At the r²SCAN+rVV10 level, a free-standing (-111) film of 6 cation layers cut from monoclinic (P21/c) Hf0.5Zr0.5O2 (Hf and Zr in alternate planes, bare, doped with 1 Ta for Hf and 1 N for O per 44 Å² cell, dopants in the second cation layer) (remark: not checked against measurements) shows a solution energy (taking up monoclinic TaON and giving off monoclinic HfO2) of 0.311 eV per Ta and a change on doping in the vacuum-level step (face near the dopants minus far face) of 0.10 eV.